rVV10 predicts that MnFePBr (Pmm2) has a Poisson's ratio (Hill) of 0.281.